Relaxed structures from a DFT study of N on O's site in amorphous InGaZnO4

They can include metastable forms and reference structures, such as a clean host or a free molecule. Learned potentials proposed many of the starting structures, and made any amorphous part.

A periodic cell (Ga24In24NO95Zn24, charge +1), relaxed in r2SCAN:
168
Lattice="12.8387 0 0 0 12.8387 0 0 0 12.8387" pbc="T T T"
O 9.456 2.967 0.124
O 2.422 6.106 0.129
O 12.606 9.368 0.149
In 12.659 12.663 0.172
O 6.622 3.793 0.29
Zn 3.065 10.598 0.447
In 6.564 12.253 0.374
O 9.778 6.553 0.468
O 7.089 10.023 0.506
Zn 11.433 2.893 0.642
In 8.466 8.223 0.637
O 9.916 9.727 0.62
In 0.79 7.651 0.703
In 1.641 2.429 0.778
Ga 5.171 2.807 0.79
O 2.718 8.593 0.978
Zn 9.397 11.576 0.967
O 5.458 1.043 1.088
O 4.962 6.283 1.089
O 1.507 11.665 1.29
O 4.759 11.226 1.384
Zn 8.234 3.666 1.495
O 12.653 1.569 1.58
Ga 3.404 5.29 1.605
O 11.225 11.961 1.598
Zn 11.64 10.027 1.735
Zn 10.882 6.055 2
O 1.882 4.067 2.093
O 10.799 4.103 2.129
O 7.948 12.285 2.056
Zn 4.247 0.03 2.225
O 2.657 1.245 2.338
O 4.55 3.763 2.329
O 12.746 6.7 2.35
In 6.146 9.904 2.396
O 7.618 8.232 2.587
Zn 6.067 6.737 2.7
O 7.558 5.18 2.797
Ga 3.078 8.17 2.808
O 7.508 2.393 2.866
Ga 1.713 12.498 2.903
Zn 11.736 0.469 2.98
O 2.842 6.347 3.084
Ga 8.279 0.804 3.238
O 4.839 8.472 3.208
O 1.676 9.071 3.539
O 11.282 9.329 3.535
O 10.133 1.445 3.592
In 3.01 2.87 3.597
In 0.724 5.155 3.641
O 10.031 6.75 3.606
Zn 9.335 8.524 3.604
Ga 10.673 3.268 3.737
In 6.178 3.754 3.756
Zn 12.817 8.11 3.834
O 3.216 11.943 3.923
O 0.384 12.775 4.081
Ga 8.704 5.677 4.176
O 5.388 5.74 4.333
O 6.198 10.584 4.34
O 12.295 3.624 4.53
O 4.605 2.083 4.643
O 9.348 4.037 4.803
O 2.344 4.37 4.824
Ga 3.599 5.731 4.947
Zn 2.204 10.308 4.885
O 8.199 12.8 4.912
O 0.171 6.649 5.055
Zn 5.09 9.032 5.17
O 8.959 9.644 5.226
Zn 4.171 0.05 5.275
Ga 7.663 11.05 5.291
In 11.119 10.075 5.524
Zn 9.908 0.707 5.561
O 3.628 7.411 5.635
O 11.033 12.092 5.717
O 6.729 3.891 5.776
O 8.168 6.447 5.8
O 0.535 10.341 5.975
O 3.663 10.039 6.183
In 0.19 12.444 6.223
Ga 8.445 3.325 6.298
In 6.101 6.082 6.429
Zn 8.173 8.391 6.545
O 10.374 2.297 6.564
In 5.064 2.683 6.65
In 12.288 3.251 6.607
O 6.243 8.325 6.599
O 5.274 0.477 6.723
O 4.321 4.815 6.686
O 0.565 1.564 6.817
Ga 0.053 6.37 6.817
O 2.478 12.604 6.82
O 7.247 11.103 7.099
O 0.83 4.7 7.18
O 11.371 9.017 7.259
N 7.831 1.804 7.368
Zn 9.398 6.037 7.371
In 3.01 8.2 7.39
Ga 6.919 0.086 7.451
O 11.295 5.717 7.573
Ga 3.269 11.165 7.612
O 0.925 7.743 7.711
Ga 2.045 1.254 7.859
O 3.323 2.527 7.865
O 8.758 4.297 7.902
Ga 0.203 9.772 7.892
O 6.647 2.427 8.09
In 2.658 4.491 8.124
Zn 6.028 9.73 8.187
O 12.467 11.565 8.239
O 8.941 7.731 8.254
O 2.095 9.947 8.443
In 9.707 2.181 8.589
O 6.288 6.083 8.616
O 3.011 6.417 8.745
O 4.547 8.537 8.882
O 4.551 11.194 8.898
O 11.799 3.114 9.019
Zn 10.502 8.807 8.982
Ga 11.684 4.962 9.234
O 7.086 12.831 9.284
In 7.064 4.075 9.357
Ga 4.72 6.742 9.371
O 1.35 0.777 9.495
O 10.157 0.421 9.619
Ga 0.954 7.565 9.634
Ga 11.354 11.86 9.641
O 0.416 5.808 9.736
O 12.584 9.006 9.736
O 10.012 10.535 9.918
O 7.114 9.438 9.974
Zn 5.318 12.647 9.993
In 7.997 7.436 10.109
Zn 3.536 9.835 10.143
O 2.199 3.661 10.204
In 8.124 11.374 10.246
O 8.636 2.767 10.294
O 5.262 3.931 10.418
O 3.98 1.024 10.624
In 0.165 2.184 10.607
O 10.553 5.23 10.633
Ga 3.828 2.9 10.813
Ga 2.416 0.068 10.875
O 7.744 5.44 10.872
O 10.004 8.051 10.902
O 2.007 8.186 11.042
O 4.537 6.543 11.165
Zn 0.75 9.989 11.26
O 2.435 11.127 11.326
O 12.148 11.437 11.311
O 6.095 11.449 11.371
Zn 9.141 4.246 11.538
In 1.257 5.12 11.546
In 9.482 1.311 11.555
Ga 6.189 9.512 11.725
Zn 10.885 9.754 11.715
Ga 10.83 6.651 11.781
O 11.515 1.365 11.893
O 4.387 9.263 11.889
O 7.012 7.708 12.038
O 1.412 0.976 12.104
In 6.042 5.566 12.191
O 12.566 6.485 12.239
Ga 3.481 7.639 12.241
O 8.571 12.403 12.152
O 0.238 3.51 12.316
O 3.578 3.113 12.685

A periodic cell (Ga24In24NO95Zn24, charge +1), relaxed in HSE06:
168
Lattice="12.8387 0 0 0 12.8387 0 0 0 12.8387" pbc="T T T"
O 9.459 2.981 0.101
O 2.433 6.101 0.103
O 12.613 9.35 0.159
In 12.661 12.666 0.175
O 6.62 3.792 0.303
In 6.565 12.249 0.389
O 9.809 6.596 0.473
O 7.079 10.031 0.522
Zn 3.057 10.598 0.451
Zn 11.429 2.893 0.642
In 8.474 8.236 0.649
O 9.908 9.743 0.616
In 0.793 7.637 0.707
In 1.639 2.43 0.773
Ga 5.177 2.798 0.798
O 2.712 8.576 0.967
Zn 9.402 11.598 0.954
O 5.461 1.035 1.087
O 4.974 6.247 1.071
O 1.502 11.681 1.297
O 4.756 11.221 1.393
Zn 8.233 3.649 1.491
O 12.658 1.575 1.572
Ga 3.407 5.287 1.59
O 11.233 11.964 1.591
Zn 11.631 10.029 1.736
Zn 10.875 6.049 2.017
O 7.959 12.312 2.041
O 1.89 4.067 2.08
O 10.78 4.095 2.138
Zn 4.24 0.029 2.224
O 2.652 1.257 2.338
O 4.561 3.752 2.338
O 12.757 6.685 2.349
In 6.135 9.89 2.394
O 7.625 8.234 2.578
Zn 6.069 6.722 2.686
O 7.562 5.177 2.816
Ga 3.081 8.159 2.796
O 7.505 2.391 2.875
Ga 1.706 12.519 2.905
Zn 11.736 0.476 2.972
O 2.856 6.34 3.067
Ga 8.281 0.807 3.244
O 4.838 8.463 3.195
O 1.689 9.056 3.539
O 11.289 9.322 3.549
O 10.134 1.448 3.599
In 3.019 2.88 3.581
In 0.727 5.148 3.641
O 10.02 6.743 3.619
Zn 9.331 8.517 3.623
Ga 10.667 3.27 3.748
In 6.186 3.762 3.75
Zn 12.83 8.097 3.839
O 3.198 11.96 3.926
O 0.38 12.788 4.083
Ga 8.703 5.668 4.194
O 5.39 5.736 4.334
O 6.221 10.555 4.328
O 12.288 3.631 4.533
O 4.565 2.076 4.657
O 9.341 4.027 4.816
O 2.341 4.373 4.798
Ga 3.602 5.725 4.941
Zn 2.202 10.311 4.877
O 8.205 12.79 4.905
O 0.168 6.627 5.056
Zn 5.088 9.023 5.17
O 8.961 9.641 5.241
Zn 4.129 0.085 5.297
Ga 7.663 11.046 5.292
In 11.117 10.083 5.521
Zn 9.912 0.701 5.562
O 3.619 7.4 5.634
O 11.04 12.088 5.724
O 6.718 3.871 5.763
O 8.161 6.433 5.814
O 0.534 10.358 5.975
O 3.656 10.029 6.182
In 0.187 12.443 6.223
Ga 8.43 3.329 6.306
In 6.09 6.07 6.421
O 10.388 2.291 6.577
In 5.058 2.681 6.646
In 12.297 3.227 6.596
O 6.237 8.308 6.598
Zn 8.162 8.377 6.552
O 5.279 0.495 6.725
O 4.309 4.798 6.66
O 0.569 1.55 6.819
Ga 0.051 6.356 6.818
O 2.484 12.601 6.843
O 7.234 11.113 7.089
O 0.814 4.68 7.188
O 11.373 9.044 7.254
N 7.822 1.815 7.381
Zn 9.393 6.038 7.397
In 3.004 8.187 7.383
Ga 6.913 0.091 7.454
O 11.296 5.742 7.596
Ga 3.263 11.146 7.611
O 0.924 7.731 7.705
Ga 2.044 1.254 7.869
O 3.314 2.532 7.851
O 8.754 4.293 7.902
Ga 0.2 9.785 7.89
O 6.66 2.441 8.074
In 2.654 4.488 8.11
Zn 6.019 9.726 8.193
O 12.467 11.574 8.248
O 8.928 7.733 8.278
O 2.089 9.931 8.429
In 9.702 2.184 8.582
O 6.247 6.025 8.577
O 3.023 6.403 8.717
O 4.539 8.527 8.864
O 4.537 11.184 8.9
O 11.799 3.12 9.042
Zn 10.496 8.832 8.971
Ga 11.697 4.966 9.238
O 7.078 12.818 9.283
In 7.062 4.079 9.351
Ga 4.721 6.738 9.351
O 1.347 0.808 9.509
O 10.187 0.454 9.623
Ga 0.945 7.573 9.623
Ga 11.346 11.865 9.644
O 0.423 5.816 9.741
O 12.587 9.014 9.729
O 9.991 10.558 9.913
O 7.115 9.444 9.989
Zn 5.309 12.63 10.002
Zn 3.521 9.819 10.14
O 2.249 3.698 10.2
In 8.036 7.468 10.155
O 8.641 2.772 10.281
In 8.107 11.379 10.263
O 5.308 3.908 10.479
O 3.972 1.028 10.621
In 0.132 2.17 10.616
O 10.567 5.253 10.636
Ga 3.841 2.904 10.826
Ga 2.409 0.079 10.882
O 7.737 5.463 10.855
O 10.03 8.063 10.905
O 2.025 8.193 11.007
O 4.563 6.56 11.148
Zn 0.743 9.991 11.262
O 2.427 11.137 11.325
O 12.135 11.439 11.318
O 6.105 11.453 11.389
In 9.482 1.324 11.544
Zn 9.147 4.258 11.506
In 1.268 5.114 11.531
Ga 6.19 9.512 11.738
Zn 10.884 9.767 11.717
Ga 10.854 6.664 11.788
O 11.507 1.36 11.907
O 4.391 9.257 11.884
O 1.401 0.977 12.109
O 7.039 7.726 12.051
O 8.568 12.428 12.141
In 6.03 5.531 12.164
O 12.591 6.485 12.232
Ga 3.477 7.636 12.214
O 0.253 3.505 12.294
O 3.584 3.096 12.696
